Ba3ZrSn2O9 (space group P-3m1, no. 164), free carriers (electrons); HSE06 + SOC; Seebeck coefficient S at T = 600 K and doping concentration 1e+18 cm⁻³: -448 uV/K; Seebeck coefficient S at T = 600 K and doping concentration 1e+19 cm⁻³: -254 uV/K; Seebeck coefficient S at T = 600 K and doping concentration 1e+20 cm⁻³: -94 uV/K
beta-ZrNI, valence-band holes; HSE06 + SOC; Seebeck coefficient S at T = 600 K and doping concentration 1e+18 cm⁻³: 526 uV/K; Seebeck coefficient S at T = 600 K and doping concentration 1e+19 cm⁻³: 329 uV/K; Seebeck coefficient S at T = 600 K and doping concentration 1e+20 cm⁻³: 150 uV/K; Seebeck coefficient S at T = 600 K and doping concentration 1e+21 cm⁻³: 43 uV/K
MnP4 (space group Cc, no. 9), valence-band holes; HSE06 + SOC; Seebeck coefficient S at T = 600 K and doping concentration 1e+18 cm⁻³: 669 uV/K; Seebeck coefficient S at T = 600 K and doping concentration 1e+19 cm⁻³: 471 uV/K; Seebeck coefficient S at T = 600 K and doping concentration 1e+20 cm⁻³: 280 uV/K; Seebeck coefficient S at T = 600 K and doping concentration 1e+21 cm⁻³: 136 uV/K
Li8SnO6 (space group R-3), electrons; HSE06 + SOC; Seebeck coefficient S at T = 600 K and doping concentration 1e+18 cm⁻³: -519 uV/K; Seebeck coefficient S at T = 600 K and doping concentration 1e+19 cm⁻³: -322 uV/K; Seebeck coefficient S at T = 600 K and doping concentration 1e+20 cm⁻³: -143 uV/K